[PBEsol on HSE06 geometries] diamond cubic elemental silicon, Se–N defect pair (Se_Si–N_Si), charge 0, spin 1/2, about C3v symmetry, nucleus: Si with 4 Si at 2.36 Å, 5.88 Å from the atom with the most spin, mean of 6 alike (remark: the cell is far too small for this state; sensitive to the k-mesh; the isotropic part lacks core polarization): Si-29 contact hyperfine constant = -14.5 MHz, A_dip(²⁹Si) (A∥ = A_iso + 2A_dip) = -0.32 MHz
[DD-PBE0 on HSE06 geometries] 4H-SiC (P63mc), Cl on C's site next to vanadium (V, which isn't a vacancy) on Si's site, 4H polytype, charge +1, spin 3/2, on the quasi-cubic site of C and the quasi-cubic site of Si, about Cs symmetry, nucleus: Si with 4 C at 1.85 to 1.93 Å, 2.69 Å from the atom with the most spin (remark: the isotropic part lacks core polarization): Si-29 contact hyperfine constant = -11.7 MHz, A_dip(²⁹Si) (A∥ = A_iso + 2A_dip) = -0.48 MHz